Computed values

| crystal | case | functional | remark | result |
|---|---|---|---|---|
| clean (110) facet of W | reaction MoCl5 → MoCl4* + Cl* at a full inhibitor layer of 1-octanethiol (bound by OctSH → C8H17S* + ½ H2; 6.1 per nm²), cell footprint 1.48 nm² | r2SCAN+rVV10 | not checked against measurements; the top may be a constrained point on the way into the layer | transition-state energy referenced to the reactants at infinite separation 3.81 eV; ΔETS, inhibited minus uninhibited surface, each at its best site 10.57 eV |
| bare Ru(0001) | reaction [C6H5FN]* + Ru(tmm)(CO)3 → [C6H5FN]Ru(tmm)(CO)2* + CO (Ru(tmm)(CO)3 = tricarbonyl(trimethylenemethane)ruthenium) at a full inhibitor layer of FC6H4NH2 (bound by FC6H4NH2 → C6H5NF* + ½ H2; 2.5 per nm²), 1.57 nm² cell, gas at 10 Pa | transition-state theory on optB88-vdW//r2SCAN+rVV10 | not checked against measurements; an unconfirmed saddle; with estimated vibrations | decadic logarithm of the rate coefficient in s⁻¹ for reaction out of the adsorbed state at 250 °C -0.9 |
| aminated monoclinic HfO2(001), with 3.8 bridging NH2 and 3.8 bridging OH per nm² | reaction O-H* + HfCl4 → O-HfCl3* + HCl at a full inhibitor layer of aniline (bound by aniline + NH2* → C6H6N* + NH3; 3.8 per nm²), less one molecule per cell,, 1.06 nm² cell | r2SCAN+rVV10 | not checked against measurements; from a constrained structure, not a true saddle; the products lie above the transition state; the slab has a lower form | transition-state energy referenced to the reactants at infinite separation -0.88 eV; ΔETS, inhibited minus uninhibited surface, each at its best site 0.35 eV |
| TiN (100), bare | reaction [C4H9S]* + InMe3 → Me* + [C4H9S]InMe2 (InMe3 = trimethylindium) at a full inhibitor layer of butanethiol (bound by BuSH → C4H9S* + ½ H2; 5.6 per nm²), 10 Pa gas pressure, 1.78 nm² cell | transition-state theory on r2SCAN+rVV10 | not checked against measurements; from a constrained structure, not a true saddle; its electronic state is in doubt; the constraint may raise the top; the reference layer relaxed to a lower form; with estimated vibrations | Arrhenius activation energy of the reaction from the adsorbed state at 250 °C 1.95 eV; log10(ν / s⁻¹) of the reaction out of the adsorbed state at 250 °C 11.2; decadic logarithm of the rate coefficient in s⁻¹ for reaction out of the adsorbed state at 250 °C -7.6 |
| clean (111) facet of Cu | HfCl4 adsorbed on a full inhibitor layer of pyridine (bound by pyridine → C5H4N* + ½ H2; 4.7 per nm²), less one molecule per cell,, 10 Pa gas pressure, 1.48 nm² cell | transition-state theory on r2SCAN+rVV10 | not checked against measurements; it binds more strongly between the inhibitors; rates may be too high at low temperature; with estimated vibrations | log10 θeq of the intact molecule at 250 °C, neglecting reactions -6.3 |
| hydroxylated (0001) surface of hexagonal La2O3 with 10.0 OH groups per nm² | reaction [C6H5N]H* + Hf(NMe2)4 → [C6H5N]Hf(NMe2)3* + HNMe2 (Hf(NMe2)4 = tetrakis(dimethylamido)hafnium) at a full inhibitor layer of aniline (bound by aniline + OH* → C6H6N* + H2O; 3.3 per nm²), less one molecule per cell,, cell footprint 1.20 nm² | HSE06-D3(BJ)//r2SCAN+rVV10 | not checked against measurements; the slab has a lower form; the surface has many forms, and lower ones may exist | transition-state energy referenced to the reactants at infinite separation 0.32 eV; reaction barrier from the adsorbed state 1.35 eV; E(adsorbed products) − E(separated reactants) -0.12 eV; energy of the separated products relative to the separated reactants -0.19 eV |
| amorphous Si3N4 with 4.3 NH2 and 4.3 NH per nm², carrying the product of N-H* + MoO2(acac)2 → N-MoO2(acac)* + Hacac | H2 adsorbed, 10 Pa gas pressure, 2.33 nm² cell | transition-state theory on HSE06-D3(BJ)//r2SCAN+rVV10 | not checked against measurements; one patch of a glass that a learned potential made; the precursor's own reaction is doubtful; the reference surface relaxed to a lower form; the slab has a lower form | log10 θeq of the intact molecule at 250 °C, neglecting reactions -7.3 |
| amorphous Ta2O5 (4.7 OH/nm²) after O-H* + RuCp2 → O-Ru(C5H5)* + CpH | reaction Ru(C5H5)* + H2 → RuH* + CpH, cell footprint 1.27 nm² | rev-vdW-DF2//r2SCAN+rVV10 | not checked against measurements; one patch of a glass that a learned potential made; the reference surface relaxed to a lower form; the slab has a lower form | energy of the separated products relative to the separated reactants 2.49 eV |